First-principles data

Calculations on the Sb$_{\mathrm{Si}}$ defect in diamond cubic elemental silicon (Fd$\bar{3}$m, #227) (in the growth that favours it most, with chemical potentials relative to the elements of 0 eV for Sb and 0 eV for Si) with r²SCAN with HSE06 band edges + a hydrogenic model with r²SCAN's band mass (remark: not checked against measurements) yield a formation energy E$_{f}$ of the defect with charge 0 for a Fermi level at the top of the valence band of 1.22 eV. With r²SCAN with HSE06 band edges, we obtain for the Ca$_{\mathrm{Si}}$ defect in ordered Ge$_{0.25}$Si$_{0.75}$ (P$\bar{4}$m2, #115) (an ordered alloy, on the 2g site with 2 Si + 2 Ge neighbours at a mean 2.38 Å, in the growth that favours it most, with chemical potentials relative to the elements of -1.65 eV for Ca and 0 eV for Si) (remark: not converged with the cell's size; not checked against measurements) a formation energy E$_{f}$ of the defect with charge -1 for a Fermi level at the top of the valence band of 4.84 eV and a formation energy E$_{f}$ of the defect with charge -2 for a Fermi level at the top of the valence band of 5.67 eV.